Ag2ZnZrTe4 in I-4 was studied in rev-vdW-DF2, where its calculated band gap equals 0.72 eV.
V$_5$Ni in #65 was studied in DFT (PBEsol), where its density of states within about 0.2 eV of the Fermi level equals 1.135 states/eV per atom, its shear modulus (Hill average) equals 62.05 GPa, its Young's modulus (Hill average) equals 169.2 GPa, its Poisson's ratio (Hill average) equals 0.363, its longitudinal speed of sound in a polycrystal equals 6.435 km/s and its transverse speed of sound in a polycrystal equals 2.982 km/s.
Within BLYP, CdPb3Sn2S6 in Pm (at 6 GPa) is found to have a volume of 25.0 Å³ per atom.
Within PBEsol+SOC, Co$_8$N in #225 is found to have a density of states within about 0.2 eV of the Fermi level of 1.170 states/eV per atom, a largest spin moment on one atom of 1.888 μB and a largest orbital moment on one atom, in size of 0.099 μB.